Simulation summary

Task: estimate the PET-OMat-S (machine-learned potential) result for trigonal Ni₂AgGa₂ [P3̄m1] (same cell size and shape as Pt₂AgGa₂) (remark: without LO-TO splitting).
Answer: top optical phonon 158 cm-1

Q: What does MACE-MPA-0 (machine-learned potential) give for ZrVNbN3 [P3m1] (on the lattice of ZrTiNbN3) (remark: without LO-TO splitting)?
A: The top optical phonon is 459 cm-1.

Task: estimate the LDA result for SnGe3Si6 [Imm2] (+3% biaxial strain in the (100) plane) (remark: without LO-TO splitting).
Answer: top optical phonon 462 cm-1

Task: estimate the PBEsol result for Ti2WC2Si [P63mc] (remark: without LO-TO splitting).
Answer: top optical phonon 688 cm-1

Task: estimate the PBEsol result for orthorhombic La₂InSn₃Al₄ [Amm2] (same cell size and shape as La₂InGa₃Al₄) (remark: without LO-TO splitting).
Answer: top optical phonon 366 cm-1

Task: estimate the PBEsol result for double perovskite LiLa₂NbO₆ (+4.5% [001]/[010] shear strain) (remark: without LO-TO splitting).
Answer: top optical phonon 707 cm-1

Q: What does HSE06 give for hexagonal ZrTe (zirconium monotelluride) [P6̄m2] (under uniaxial strain of -1.5% in the [112̄0] direction) (remark: without LO-TO splitting)?
A: The top optical phonon is 213 cm-1.

Q: What does PBEsol give for monoclinic In₄AlSb₃P₂ [Cm] (remark: without LO-TO splitting)?
A: The top optical phonon is 403 cm-1.